Calculated properties

Cu2ZnSnSeSTe2 (Cm) was studied in HSE06 hybrid DFT (remark: doubtful: it includes the strain energy of another functional's geometry), where its mixing enthalpy with respect to Fmm2 Cu₂ZnSnSe₂Te₂ and Fmm2 Cu₂ZnSnS₂Te₂ equals -1.385 meV per atom.

monoclinic Cu₄Zn₂Sn₂Se₃STe₄ (Cm) was studied in r2SCAN meta-GGA, where its mixing enthalpy with respect to Fmm2 Cu₂ZnSnSe₂Te₂ and Fmm2 Cu₂ZnSnS₂Te₂ equals 0.153 meV per atom.